## N₂SiZn [P3m1, #156], (11-20)-oriented surface, 9.1 Å thick film
revPBE+D3(BJ) results
remark: doubtful: it includes the strain energy of another functional's geometry
surface energy: 1.52 J/m²